First-principles data

[PBE] Rh4V3Ge6 (I4/mmm): total magnetic moment per atom = 0.11 μ_B/atom
[r2SCAN] Ru2Ge (P6_3/mmc), at 4.5 GPa: total magnetic moment per atom = 0.44 μ_B/atom